Simulation summary

## KBrF4 (I4/mcm), neutral F interstitial, 24-atom cell
DFT-PBEsol results
total spin magnetic moment of the cell: 1 μB
maximum site-projected spin moment: 0.356 μB

## trigonal Na2O2Sr (P-3m1, no. 164), (11-20) surface plane, 11.2 Å thick
DFT-HSE06 results
calculated min. direct gap: 3.076 eV

## triclinic N3Zr4 (P-1, no. 2), substitutional phosphorus on the nitrogen site (PN) (site 1 of 2), 1-in-12 replacement
DFT-HSE06 results
density of states N(E) averaged over approximately E_F ± 0.4 eV: 0.313 states/eV per atom

## monoclinic BiMg6Sn5 (C2/m, no. 12), neutral magnesium vacancy (VMg) (next to 2 Bi, 4 Mg and 6 Sn), 24-atom simulation cell, with respect to the elemental phases
DFT-PBEsol results
remark: doubtful
formation energy: 0.49 eV

## cubic Co7Ge6Hf4 (Im-3m, no. 229), substitutional indium on the hafnium site (InHf), 1-in-8 replacement
optB88-vdW results
remark: doubtful: it includes the strain energy of another functional's geometry
substitution energy: 2.58 eV

## Cd2HgS2Se (Cmc21)
MACE-MPA-0 (machine-learned potential) results
mean atomic volume: 27.8 A^3/atom

## Sr2ZnHgO4 (P2/m)
DFT-PBEsol results
SrZnO2–SrHgO2 mixing energy (R-3m endmembers as reference): 8.839 meV/atom

## hexagonal Ag3Mg (P6_3/mmc, no. 194), (0001) surface plane, 4.7 Å thick
DFT-HSE06 results
remark: doubtful: it includes the strain energy of another functional's geometry
surface energy γ: 0.77 J m-2

## CaScSe2, (100) film, about 8 Å thick ({110} on the underlying cubic axes), with Ba for the outermost Ca
TASK results
calculated band-gap energy: 0.00 eV

## TaSiC2 (Cm), Ga substituting for Si (site 1 of 2), 1 in 12
optB88-vdW results
remark: doubtful: it includes the strain energy of another functional's geometry
substitution energy: 0.62 eV

## hexagonal GaMg2Rh (P6_3/mmc, no. 194), neutral gallium antisite on the rhodium site (GaRh), 32-atom simulation cell, with respect to the elemental phases
MACE-MPA-0 (machine-learned potential) results
formation energy: 1.27 eV

## trigonal Br6CrMgRb (P312, no. 149), (11-20) surface plane, 10.0 Å thick
r2SCAN+rVV10 results
calculated band-gap energy: 1.36 eV

## monoclinic Li7Mn5O12 (P2/m, no. 10), substitutional ruthenium on the manganese site (RuMn) (site 1 of 3), 1-in-10 replacement
DFT-r2SCAN results
remark: doubtful
substitution energy: 2.85 eV

## tetragonal Au3Pd4Sn (I4/mmm, no. 139), (100) surface plane, 4.2 Å thick
r2SCAN+D3(BJ) results
remark: doubtful: it includes the strain energy of another functional's geometry
surface energy γ: 1.61 J m-2

## trigonal HfN4NbTa2 (P3m1, no. 156), (11-20) surface plane, 7.5 Å thick
DFT-r2SCAN results
density of states N(E) averaged over approximately E_F ± 0.2 eV: 0.529 states/eV per atom

## monoclinic In2MnNiO6 (P2_1/c, no. 14), (010) surface plane, 8.0 Å thick
r2SCAN+rVV10 results
maximum site-projected spin moment: 2.742 μB

## trigonal Al2AsIn2P3 (P3m1, no. 156), (11-20) surface plane, 10.1 Å thick
sX-LDA results
calculated band-gap energy: 1.89 eV

## tetragonal Cr4Mo3 (I4/mmm, no. 139), (110) surface plane, 6.3 Å thick
DFT (LDA) results
density of states N(E) averaged over approximately E_F ± 0.2 eV: 1.016 states/eV per atom

## tetragonal Hg3Te4Zn (I-42m, no. 121), (100) surface plane, 6.4 Å thick
DFT-r2SCAN results
remark: doubtful: the cells may differ in a second way, such as a distortion that only some of them made, so their differences needn't come from the stated change
E_vac − E_VBM: 5.61 eV

## Ni2Cu4Al (R3m), (11-20) surface, 6.4 Å film
DFT-r2SCAN results
nearest-neighbor distance averaged over all atoms: 2.410 Å
z_max − z_min of the slab's atomic positions: 5.731 Å
separation of the closest pair of atoms: 2.324 Å

## orthorhombic Hf2In3Mg (Cmmm, no. 65), (100) surface plane, 6.2 Å thick
BEEF-vdW results
workfunction: 4.22 eV

## triclinic CuH2O5Se (P-1, no. 2)
r2SCANh results
remark: doubtful
calculated largest E_g near the Fermi energy: 2.773 eV

## RhNbO4, (001) film, about 13 Å thick (on the ordered crystal's own axes)
HISS+SOC results
E_vac − E_CBM: 4.94 eV

## Ba4PoI4 (C2/m), (110) surface, 9.2 Å film
N12 results
calculated band-gap energy: 0.15 eV